First-principles data

CuAgSrSi2 (#119) by r²SCAN -> unit-cell parameter a 4.295 angstrom, c-axis lattice parameter 10.18 angstrom, D_calc 5.577 g cm⁻³, average nearest-neighbour interatomic distance 2.620 angstrom